Within optB88-vdW//r2SCAN+rVV10, the reaction O-H* + AlMe3 → O-AlMe2* + CH4 (AlMe3 = trimethylaluminium) at a full inhibitor layer of bis(dimethylamino)dimethylsilane (bound by SiMe2(NMe2)2 + H* → SiC4H12N* + C2H7N; 2.1 per nm²), less one molecule per cell, on amorphous SiO2 with 4.1 OH per nm² (1.45 nm² cell) (remark: not checked against measurements; one patch of a glass that a learned potential made; the reference layer relaxed to a lower form; the slab has a lower form) is found to have an apparent activation energy relative to the separated reactants of -0.49 eV, an activation energy E$_{a}$ referenced to the adsorbed state of 0.68 eV, a shift of the transition-state energy by the inhibitor, inhibited less uninhibited surface, each at its best site of 0.45 eV, a ΔE, separated reactants → adsorbed products of -2.24 eV and a ΔE$_{rxn}$ (separated reactants → separated products) of -2.02 eV.
The reaction N-[C2H6ClSi]* + HfCl4 → N-HfCl3* + [C2H6ClSi]Cl at a full inhibitor layer of dichlorodimethylsilane (bound by SiMe2Cl2 + H* → SiC2H6Cl* + HCl; 2.6 per nm²) on amorphous Si$_{3}$N$_{4}$, surface groups: 4.3 NH$_{2}$/nm² + 4.3 NH/nm² (in-plane cell area 1.16 nm²) was studied in r2SCAN+rVV10 (remark: not checked against measurements; a higher saddle may lie on the way; its edge-sharing tetrahedra may be unusually reactive; one patch of a glass that a learned potential made; the slab has a lower form), where its apparent activation energy relative to the separated reactants equals 2.47 eV and its activation energy E$_{a}$ referenced to the adsorbed state equals 3.16 eV.
The reaction [C4H7O2]* + MoCl5 → Cl* + [C4H7O2]MoCl4* at a full inhibitor layer of butanoic acid (bound by nPrCOOH + OH* → C4H7O2* + H2O; 4.5 per nm²) on a-Al$_{2}$O$_{3}$ (7.2 OH/nm²) (in-plane cell area 1.11 nm²) was studied in HSE06-D3(BJ)//r2SCAN+rVV10 (remark: not checked against measurements; from a constrained structure, not a true saddle; one patch of a glass that a learned potential made; the constraint may raise the top; the slab has a lower form), where its apparent activation energy relative to the separated reactants equals 0.25 eV and its activation energy E$_{a}$ referenced to the adsorbed state equals 0.83 eV.
Within rev-vdW-DF2//r2SCAN+rVV10, the reaction Mo(C6H6)2 → C12H11Mo* + H* (by C-H scission) at a full inhibitor layer of aniline (bound by aniline → C6H6N* + ½ H2; 2.0 per nm²), less one molecule per cell, on bare W(110) (1.48 nm² cell) (remark: not checked against measurements; a structure isn't fully relaxed; an unconfirmed saddle) is found to have an apparent activation energy relative to the separated reactants of -3.40 eV and a shift of the transition-state energy by the inhibitor, inhibited less uninhibited surface, each at its best site of -0.21 eV.
Within r2SCAN+rVV10, the reaction RuCpEt(CO)2 → Ru(C5H5)Et(CO)* + CO* (RuCpEt(CO)2 = dicarbonyl(cyclopentadienyl)(ethyl)ruthenium) at a full inhibitor layer of acetic acid (bound by AcOH → C2H3O2* + ½ H2; 7.6 per nm²) on clean Ru(0001) surface (in-plane cell area 1.57 nm²) (remark: not checked against measurements; a surface atom is drawn up, over an unknown barrier; the top may be a constrained point on the way into the layer) is found to have an apparent activation energy relative to the separated reactants of 4.89 eV and a shift of the transition-state energy by the inhibitor, inhibited less uninhibited surface, each at its best site of 8.06 eV.